crystal	symmetry	case	method	remark	result
YP5	P21/m, No. 11	P vacancy (V_P), crystallographic site 4f, (x, y, z) = (0.29, 0.53, 0.4)	r2SCAN with HSE06 band edges	-	(+1/0) charge transition level above the VBM 0.67 eV; (+1/0) charge transition level below the CBM 0.04 eV
sinoite (Si2N2O)	-	H–Al complex (H_i–Al_Si)	PBE0	-	(+1/0) charge transition level above the VBM 0.42 eV; (0/−2) charge transition level above the VBM 5.15 eV
LaTa3O9	C2/m	La on Ta's site, site 4i at 0.25 0 0.73	DD-RSH-CAM	-	(−1/−2) charge transition level above the VBM 1.78 eV; (−1/−2) charge transition level below the CBM 3.15 eV
NaGaCr2O8(11-2)	C2/m, No. 12	outermost layer O, subsurface O, from the bulk band edges	r²SCAN	-	CBM depth below vacuum 5.7 eV
YWN3	C2/c, No. 15	W-on-N antisite (W_N), 8f position, fractional coordinates 0.13, 0.24, 0.15, synthesis conditions most favouring the defect	r2SCAN with HSE06 band edges	further charges may be stable	defect formation energy E^f for a mid-gap Fermi level 4.13 eV
monoclinic ZrO2	-	Cl_i migration, q = +1	RPA+ on r2SCAN's orbitals	The r2SCAN search in 96 sites also met a path whose top is at only about 1.2 eV; this method missed its lab check	migration energy barrier E_m within the (1 0 0) plane 1.63 eV
HfSnS3	Pnma, No. 62	H in an interstitial position (H_i), defect formation energy minimized over growth conditions	r2SCAN+rVV10 with HSE06 band edges	-	defect formation energy E^f for a mid-gap Fermi level 1.21 eV
LaMoO4(100)	Cmcm, No. 63	outermost layer LaMoO4, subsurface LaMoO4	r2SCAN+U	-	surface energy 0.7 J m⁻²